Computed values

V3SiC (space group Pnma), neutral silicon-site vacancy (v_Si), 40-atom supercell by PBEsol -> DOS near EF (about ±0.4 eV) 0.676 states/eV per atom